Crystal, Space group, Theory, Remark, Energy of mixing from KTlSe3 and KGaSe3 in the Cmc21 structure [meV/atom]
K2TlGaSe6 (potassium thallium gallium selenide), "Cm, monoclinic", r²SCAN, doubtful: the cell and its end members may not have kept one structure, 81.48